- CaPb2F6 [I4/mmm, tetragonal]: r²SCAN electronic part of the relative permittivity (εel) 2.87, frequency of the lowest-lying optical mode 55 cm^-1, maximum vibrational wavenumber 398 cm^-1
- Ti2O3(CNO)2 [C2/m, monoclinic]: r²SCAN electronic part of the relative permittivity (εel) 4.81
- TlPbBr3 [Cmcm, orthorhombic]: r²SCAN electronic part of the relative permittivity (εel) 4.95
- LiV2ReO9 [P3m1, trigonal]: r²SCAN electronic part of the relative permittivity (εel) 2.90, frequency of the lowest-lying optical mode -17 cm^-1, highest optical phonon frequency for q → 0 including the nonanalytic term 1094 cm^-1, largest principal refractive index 1.78, largest principal Born effective charge of V 6.35 e
- KAgCl2 [R-3m, rhombohedral]: r²SCAN electronic part of the relative permittivity (εel) 3.05, frequency of the lowest-lying optical mode 72 cm^-1, highest optical phonon frequency for q → 0 including the nonanalytic term 212 cm^-1, ν(Ag) for oscillation in unison with its own images 65 cm^-1
- cubic perovskite CsMgF3: r²SCAN electronic part of the relative permittivity (εel) 2.37, frequency of the softest optical mode at the Brillouin-zone center 158 cm^-1, highest optical phonon frequency for q → 0 including the nonanalytic term 436 cm^-1
- NaLaTa2O7 [I-4m2, tetragonal]: r²SCAN electronic part of the relative permittivity (εel) 3.76, frequency of the softest optical mode at the Brillouin-zone center 67 cm^-1, highest optical phonon frequency for q → 0 including the nonanalytic term 935 cm^-1, mean polar phonon frequency 89 cm^-1
- Na2Be3Al2F14 [P1, triclinic]: r²SCAN electronic part of the relative permittivity (εel) 1.72
- TiSnO4 [P2/c, monoclinic]: r²SCAN electronic part of the relative permittivity (εel) 5.28, frequency of the softest optical mode at the Brillouin-zone center 143 cm^-1, highest optical phonon frequency for q → 0 including the nonanalytic term 792 cm^-1
- LiScS2 [R-3m, rhombohedral]: r²SCAN electronic part of the relative permittivity (εel) 6.16, frequency of the softest optical mode at the Brillouin-zone center 180 cm^-1, highest optical phonon frequency for q → 0 including the nonanalytic term 404 cm^-1, lowest polar phonon frequency 180 cm^-1, Δn(0) 0.72
- Li2SiF6 [P-3m1]: r²SCAN electronic part of the relative permittivity (εel) 1.62, frequency of the softest optical mode at the Brillouin-zone center -60 cm^-1, highest optical phonon frequency for q → 0 including the nonanalytic term 849 cm^-1
- K2MoSe4 [P2_1/m, monoclinic]: r²SCAN electronic part of the relative permittivity (εel) 5.25